K2NaTlO3 (space group P21/c, no. 14), gap: HSE06, wavelength: 250, thickness: 500 by an independent-particle absorption spectrum (r²SCAN, shifted to HSE06's gap) -> theoretical absorption onset relative to the band gap 0.03 eV, refractive index at a wavelength of 250 nm 1.46, birefringence Δn at 250 nm 0.286